- GeNV3 in Cmcm, at 5 GPa: DFT-r2SCAN largest Ge–ligand distance in the first coordination shell 2.541 angstrom, relative volume variation -2.308 %
- IrNiGe2 in Pmn21, -2% biaxial strain in the (001) plane: DFT-PBEsol largest Ge–ligand distance in the first coordination shell 2.615 angstrom, strain along the (001) plane normal 2.469 %
- GeN8Si5 in Pm, (100) biaxial strain, ε = -0.75%: DFT (LDA) largest Ge–ligand distance in the first coordination shell 1.822 angstrom, strain along the (100) plane normal 0.590 %
- Ge5P6Si in Cm, uniaxially strained by +2.4% along [100]: PBE+D3(BJ) largest Ge–ligand distance in the first coordination shell 2.484 angstrom, mean transverse normal strain -0.213 %